Computed values

| compound | symmetry | system | functional | distance of the iron atom from its nominal lattice position [Å] |
|---|---|---|---|---|
| C | Fd-3m | Fe on C's site, charge +1, 1 unpaired electron | r2SCAN meta-GGA | 0.00 |